With r²SCAN, we obtain for the (100) spinel MgSc2Se4 surface (Fd-3m) a specific surface energy of 0.54 J/m^2.
With r²SCAN, we obtain for the (10-14) Fe3CoGa surface (R-3m) a specific surface energy of 2.41 J/m^2.
Calculations on the (001) Pd7Au5 surface (C2/m) (slab: large) with RPBE yield a RPBE ΔE_ads(*H) of -0.51 eV, an energy of adsorption of OOH (GGA-RPBE) of 3.972 eV and a ΔE_H* − ΔE_OOH* from RPBE of -4.48 eV.
With r²SCAN, we obtain for the (11-20) HoMgCd surface (P-62m) a specific surface energy of 1.09 J/m^2.